Simulation summary

formula  case  method  remark  result
gas-phase reaction GaEt3 → GaHEt2 + C2H4  -  CCSD(T)//PBE0-D3(BJ)  not checked against measurements  ΔH_298K for the reaction 109.8 kJ/mol
adsorbate-free Ru(0001)  reaction BCl3 → BCl2* + Cl* (dissociative adsorption), periodic surface cell, 1.01 nm²  r²SCAN+rVV10  not checked against measurements  energy of adsorption before reaction, with negative values for bound states -1.97 eV; E_rxn (product vs. separated reactants) -2.92 eV
Σ25(710) symmetric tilt grain boundary about the [001] axis in body-centered cubic iron  -  r2SCAN meta-GGA  not checked against measurements; r2SCAN probably overstates its magnetism  work of separation, W_sep 3.80 J m-2
3C-silicon carbide  ruthenium substitutional on silicon, global-minimum configuration found for each charge state  r2SCAN meta-GGA  not checked against measurements  relaxation volume of the defect with charge +1, electron chemical potential at the VBM 4.6 Å^3; trace of the relaxation volume tensor for q = +1, EF at the CBM 4.2 Å^3; (dE_f/dε_∥)_min over orientations, (001) biaxial strain, tension positive, q = +1, EF = E_VBM -98 meV/%; biaxial strain coefficient of the defect formation energy ((001) plane, tensile positive), highest value over all orientations, charge state +1, Fermi energy at the valence-band edge -71 meV/%; dE_f/dε for uniaxial stress ∥ [110] (ε > 0 in tension, q = +1, EF = E_VBM, min. over orientations) -52 meV/%; strain coefficient of the formation energy (tension positive) for uniaxial loading along [110] with free lateral relaxation, most positive over orientations, charge +1, Fermi level at EV -38 meV/%
HBr on Si(100)-(2×1) with each dimer atom capped by a single F  coverage 0.85 × 10¹⁴ cm⁻², molecular state  r²SCAN+rVV10  -  closest nonbonded contact between adsorbate Br and surface F 3.19 angstrom; largest change in d(Br–H) from the free to the adsorbed molecule 0.002 angstrom
bare monoclinic HfO2(-111)  etch step Cl2(g) → Cl (on 1 Hf and 1 O) + Cl (on 1 Hf) (Cl2 breaking its Cl-Cl bond), 1.31 nm² cell  r²SCAN+rVV10  not checked against measurements  energy of adsorption before the reaction step (negative if bound) -0.76 eV; product energy with respect to the separated reactants -1.04 eV
the reaction RuCp2* + H* → Ru(Cp)* + CpH* on Ru/Si-terminated CsCl-type RuSi(110)  -  harmonic transition-state theory on r²SCAN+rVV10//rev-vdW-DF2  the same calculation in rev-vdW-DF2 missed its lab check on barriers; the path may rise further; only an estimate, as no saddle converged  log10 of the forward rate constant in s⁻¹ at 200 °C, per site at unit coverages 10.1; log10 of the forward rate constant in s⁻¹ at 300 °C, per site at unit coverages 10.4; log10 of the forward rate constant in s⁻¹ at 400 °C, per site at unit coverages 10.7; log10 kb (s⁻¹ per site, unit coverages) at 300 °C 1.7
wurtzite zinc(II) oxide  interstitial hydrogen atom next to a copper substitutional on zinc, charge 0, atom: O with 1 H at 0.99 Å and 3 Zn at 2.03 to 2.04 Å, 1.0 Å from the defect  HSE06 ΔSCF on r²SCAN geometries  such values missed their lab check  O 1s binding energy shift with respect to the pristine bulk 1.74 eV
gaseous AuMe(PMe3)  name: methyl(trimethylphosphine)gold  ωB97X-D3(BJ)  -  Au–C distance (center to ligand) 2.071 angstrom; interatomic distance d(Au-P) 2.285 angstrom; C–Au–P interatomic angle 180 deg
amorphous InGaZnO4  O atom (neighbours Ga at 1.79 Å (which has 3 O), In at 2.08 Å (5 O), In at 2.21 Å (6 O); 2.58 Å from the defect) at an O vacancy (charge +1; the missing O was bonded to 1 In, 1 Ga and 1 Zn; nearest metals Ga at 1.8 Å, In at 2.1 Å, Zn at 2.7 Å, Zn at 3.0 Å and Ga at 3.4 Å)  LAK on r²SCAN geometries  not checked against measurements; a learned potential made the glass; this form is never the stable one in HSE06  ¹⁷O isotropic hyperfine coupling constant -68.0 MHz; ¹⁷O hyperfine principal value (smallest in magnitude) -52.0 MHz; intermediate-magnitude principal value of the ¹⁷O hyperfine tensor -52.0 MHz; principal ¹⁷O hyperfine coupling constant of largest magnitude -100 MHz
[Sn(NH3)2(OH)(H2O)]+ in aqueous media  distorted seesaw, singlet  B3LYP-D4/C-PCM with no outer waters  -  highest harmonic frequency 3838 cm^-1
bare Cu(111)  Cl atom (in Cl2Mo; bonded to Mo, and to Cu of the surface; one of 2 alike) of the adsorbed product of the step MoCl3* → MoCl2* + Cl* (earlier: MoCl5 dissociates at its bond to Cl, then the fragment gives Cl to the face), coverage 1.14 per nm²  r²SCAN ΔSCF on r²SCAN+rVV10 geometries  its lab check passed, but had no case like this; the product may have lower forms  Cl 2p3/2 XPS peak position on a Fermi-referenced binding-energy scale calibrated with one measured line 198.28 eV
amorphous SiO2 after drying, with 1.4 free OH/nm² and exposed, strained Si centers  O atom (bonded to H and O; donating an H bond to O) of intact adsorbed H2O2, adsorbed at an areal density of 0.69/nm²  r²SCAN ΔSCF on r²SCAN+rVV10 geometries  its lab check passed, but had no case like this; one small patch, and a learned potential made the glass; the surface is metastable, as it has a lower form  initial-state component of the O 1s binding energy shift with respect to the substrate line 1.94 eV
fluorine-on-oxygen substitutional defect in amorphous indium-gallium-zinc oxide (In:Ga:Zn molar ratio of 3:2:1)  site average  HSE06 hybrid DFT  a learned potential made the glass; not checked against measurements; some of its traps are shallow in r2SCAN, and may ionise in a larger cell  (+1/−1) transition level below the conduction band -0.86 eV
rhombohedral molybdenum disulphide  interstitial nitrogen atom  DD-RSH-CAM  a lower state may be missing; this method missed its lab check on levels  ZPL energy for electron capture by the 0 charge state 0.77 eV; relaxation energy E_rel (electron capture, initial charge 0) 0.05 eV; Eem (radiative e⁻ capture, initial charge 0) 0.72 eV; emission FWHM at 300 K for electron capture in charge state 0 0.12 eV
*CH2NC(CH3)NC + *O → *CHNC(CH3)NC + *OH on Ni(111)  -  rev-vdW-DF2  -  breaking C-H bond distance at the TS 1.43 angstrom; TS H···O distance (bond formation) 1.28 angstrom; magnitude of the imaginary frequency at the transition state in the rigid-slab approximation 1582 cm^-1; net Bader charge of the adsorbate at the transition state -1.44 e; zero-point energy contribution to the forward activation barrier -0.16 eV